Li4GaOsO6 in C2 / DFT (r2SCAN) / magnitude of the Os quadrupole coupling constant 79.8 MHz / highest-frequency Os NQR line 43.3 MHz
CsRb3Os2O8 in P-3m1 / DFT (r2SCAN) / magnitude of the Os quadrupole coupling constant 38.5 MHz / highest-frequency Os NQR line 19.3 MHz
monoclinic PdAu₂Bi₆ in P2₁/c, no. 14 / r²SCAN+rVV10 / magnitude of the Au quadrupole coupling constant 119 MHz / highest-frequency Au NQR line 61.5 MHz
BiAuTe in P3m1 / r²SCAN+rVV10 / magnitude of the Au quadrupole coupling constant 9.97 MHz / highest-frequency Au NQR line 4.98 MHz
tetragonal CuAuGe in P4/nmm, no. 129 / DFT (r2SCAN) / magnitude of the Au quadrupole coupling constant 107 MHz / highest-frequency Au NQR line 53.6 MHz
orthorhombic BaAuZn in Immm, no. 71 / DFT (r2SCAN) / magnitude of the Au quadrupole coupling constant 343 MHz / highest-frequency Au NQR line 175 MHz
SrAuScTe3 in Pnma / r²SCAN+rVV10 / magnitude of the Au quadrupole coupling constant 78.4 MHz / highest-frequency Au NQR line 39.2 MHz
InIrCl6 in C2 / r²SCAN+rVV10 / magnitude of the Ir quadrupole coupling constant 20.4 MHz / highest-frequency Ir NQR line 10.3 MHz